Computed values

α-cristobalite SiO$_2$(101) surface with a single-silanol density of 4.9 nm⁻², butanethiol adsorbed, 1.63 nm² cell by transition-state theory on optB88-vdW//r2SCAN+rVV10 (remark: not checked against measurements) → activation energy for molecular desorption from the Arrhenius equation at 250 °C 0.71 eV, log10 of the molecular desorption rate constant in s⁻¹ at 150 °C 9.0, log10 of the molecular desorption rate constant in s⁻¹ at 250 °C 10.6, log10 of the molecular desorption rate constant in s⁻¹ at 350 °C 11.7, log10 of the molecular desorption rate constant in s⁻¹ at 450 °C 12.5
clean molybdenum (110) surface, bis(ethylbenzene)molybdenum adsorbed on a full inhibitor layer of aniline (bound by aniline → C6H6N* + ½ H2; 2.6 per nm²), less one molecule per cell,, 1.54 nm² cell by transition-state theory on r2SCAN+rVV10 (remark: not checked against measurements; a structure isn't fully relaxed; with estimated vibrations) → activation energy for molecular desorption from the Arrhenius equation at 250 °C 1.71 eV, log10 of the prefactor of molecular desorption in s⁻¹ at 250 °C 19.1, log10 of the molecular desorption rate constant in s⁻¹ at 150 °C -1.3, log10 of the molecular desorption rate constant in s⁻¹ at 250 °C 2.6, log10 of the molecular desorption rate constant in s⁻¹ at 350 °C 5.2
amorphous Ta2O5 with 4.7 OH per nm², bis(tert-butylimido)bis(dimethylamido)molybdenum adsorbed, 1.27 nm² cell by transition-state theory on rev-vdW-DF2//r2SCAN+rVV10 (remark: not checked against measurements; a lower, reacted state exists; crowded by its periodic images; one patch of a glass that a learned potential made; the slab has a lower form) → activation energy for molecular desorption from the Arrhenius equation at 250 °C 1.47 eV, log10 of the molecular desorption rate constant in s⁻¹ at 150 °C 4.3, log10 of the molecular desorption rate constant in s⁻¹ at 250 °C 7.7, log10 of the molecular desorption rate constant in s⁻¹ at 350 °C 10.0, log10 of the molecular desorption rate constant in s⁻¹ at 450 °C 11.6
amorphous Si$_3$N$_4$ with 4.3×10¹⁴ cm⁻² NH$_2$ and 4.3×10¹⁴ cm⁻² NH, bis(cyclopentadienyl)ruthenium adsorbed, 1.16 nm² cell by transition-state theory on rev-vdW-DF2//r2SCAN+rVV10 (remark: not checked against measurements; one patch of a glass that a learned potential made; the slab has a lower form) → activation energy for molecular desorption from the Arrhenius equation at 250 °C 0.58 eV, log10 of the molecular desorption rate constant in s⁻¹ at 150 °C 9.6, log10 of the molecular desorption rate constant in s⁻¹ at 250 °C 10.9, log10 of the molecular desorption rate constant in s⁻¹ at 350 °C 11.8, log10 of the molecular desorption rate constant in s⁻¹ at 450 °C 12.4
clean ruthenium (0001) surface, HfCl4 adsorbed on a full inhibitor layer of 1,2,4-triazole (bound by triazole → C2H3N3*; 3.8 per nm²), less one molecule per cell,, 1.57 nm² cell by transition-state theory on optB88-vdW//r2SCAN+rVV10 (remark: not checked against measurements; with estimated vibrations) → activation energy for molecular desorption from the Arrhenius equation at 250 °C 2.27 eV, log10 of the molecular desorption rate constant in s⁻¹ at 150 °C -9.5, log10 of the molecular desorption rate constant in s⁻¹ at 250 °C -4.3, log10 of the molecular desorption rate constant in s⁻¹ at 350 °C -0.8
amorphous Al2O3 with 7.2 OH per nm², H2 adsorbed on a full inhibitor layer of iodoethane (bound by EtI + H* → C2H5* + HI; 4.5 per nm²), 1.11 nm² cell by transition-state theory on rev-vdW-DF2//r2SCAN+rVV10 (remark: r2SCAN+rVV10 missed its lab check on layers' densities and losses; one patch of a glass that a learned potential made; the slab has a lower form) → activation energy for molecular desorption from the Arrhenius equation at 250 °C 0.02 eV, log10 of the molecular desorption rate constant in s⁻¹ at 150 °C 12.9, log10 of the molecular desorption rate constant in s⁻¹ at 250 °C 13.0, log10 of the molecular desorption rate constant in s⁻¹ at 350 °C 13.0, log10 of the molecular desorption rate constant in s⁻¹ at 450 °C 13.0
clean tungsten (110) surface, MoO2Cl2 adsorbed on a full inhibitor layer of dichlorodimethylsilane (bound by SiMe2Cl2 → SiC2H6* + 2 Cl*; 2.0 per nm²), less one molecule per cell,, 1.48 nm² cell by transition-state theory on rev-vdW-DF2//r2SCAN+rVV10 (remark: not checked against measurements; with estimated vibrations) → activation energy for molecular desorption from the Arrhenius equation at 400 °C 4.28 eV, log10 of the molecular desorption rate constant in s⁻¹ at 250 °C -23.2, log10 of the molecular desorption rate constant in s⁻¹ at 400 °C -14.0, log10 of the molecular desorption rate constant in s⁻¹ at 550 °C -8.2
bare C54-TiSi2(001), MoO2Cl2 adsorbed on a full inhibitor layer of acetylacetone (enol) (bound by Hacac → C5H7O2* + H*; 2.6 per nm²), less one molecule per cell,, 1.57 nm² cell by transition-state theory on optB88-vdW//r2SCAN+rVV10 (remark: not checked against measurements; the slab has a lower form; with estimated vibrations) → activation energy for molecular desorption from the Arrhenius equation at 400 °C 4.05 eV, log10 of the molecular desorption rate constant in s⁻¹ at 250 °C -19.8, log10 of the molecular desorption rate constant in s⁻¹ at 400 °C -11.1, log10 of the molecular desorption rate constant in s⁻¹ at 550 °C -5.6
a-InGaZnO$_4$ with an OH site density of 6.9 sites/nm², HfCl4 adsorbed on a full inhibitor layer of (dimethylamino)trimethylsilane (bound by SiMe3(NMe2) + H* → SiC3H9* + C2H7N; 3.4 per nm²), less one molecule per cell,, 1.16 nm² cell by transition-state theory on HSE06-D3(BJ)//r2SCAN+rVV10 (remark: not checked against measurements; it binds more strongly between the inhibitors; one patch of a glass that a learned potential made; the slab has a lower form; with estimated vibrations) → activation energy for molecular desorption from the Arrhenius equation at 250 °C 0.54 eV, log10 of the molecular desorption rate constant in s⁻¹ at 150 °C 10.0, log10 of the molecular desorption rate constant in s⁻¹ at 250 °C 11.3, log10 of the molecular desorption rate constant in s⁻¹ at 350 °C 12.1
bare Cu(111), RuO4 adsorbed on a full inhibitor layer of methanethiol (bound by MeSH → CH3S* + ½ H2; 6.1 per nm²), less one molecule per cell,, 1.48 nm² cell by transition-state theory on optB88-vdW//r2SCAN+rVV10 (remark: not checked against measurements; the inhibitors move aside, over an unknown barrier; with estimated vibrations) → activation energy for molecular desorption from the Arrhenius equation at 250 °C 2.38 eV, log10 of the molecular desorption rate constant in s⁻¹ at 150 °C -11.3, log10 of the molecular desorption rate constant in s⁻¹ at 250 °C -5.9, log10 of the molecular desorption rate constant in s⁻¹ at 350 °C -2.2
a-HfO$_2$ with an OH site density of 6.7 sites/nm², HfCl4 adsorbed on a full inhibitor layer of aniline (bound by aniline + OH* → C6H6N* + H2O; 4.2 per nm²), less one molecule per cell,, 1.19 nm² cell by transition-state theory on ωB97M-V//r2SCAN+rVV10 (remark: not checked against measurements; it binds more strongly between the inhibitors; one patch of a glass that a learned potential made; rates may be too high at low temperature; with estimated vibrations) → activation energy for molecular desorption from the Arrhenius equation at 250 °C 0.93 eV, log10 of the molecular desorption rate constant in s⁻¹ at 150 °C 7.5, log10 of the molecular desorption rate constant in s⁻¹ at 250 °C 9.6, log10 of the molecular desorption rate constant in s⁻¹ at 350 °C 11.1
amorphous Si$_2$N$_2$O functionalized with NH$_2$ at 1.7/nm², OH at 3.4/nm² and NH at 3.4/nm², B2H6 adsorbed, 1.18 nm² cell by transition-state theory on HSE06-D3(BJ)//r2SCAN+rVV10 (remark: not checked against measurements; one patch of a glass that a learned potential made; the slab has a lower form) → activation energy for molecular desorption from the Arrhenius equation at 250 °C 0.30 eV, log10 of the molecular desorption rate constant in s⁻¹ at 150 °C 11.2, log10 of the molecular desorption rate constant in s⁻¹ at 250 °C 12.0, log10 of the molecular desorption rate constant in s⁻¹ at 350 °C 12.4, log10 of the molecular desorption rate constant in s⁻¹ at 450 °C 12.7